chd adsorbed on Mo(110) precovered with 1.7 PhEt per nm², 1.75 nm² cell, PhEt: ethylbenzene, chd: 1,3-cyclohexadiene by rev-vdW-DF2 (remark: the search may have missed a lower arrangement of the layer) => total net Bader charge summed over the adsorbate atoms -1.05 e, change in work function due to adsorption -0.13 eV, highest harmonic vibrational frequency of the adsorbate 3042 cm-1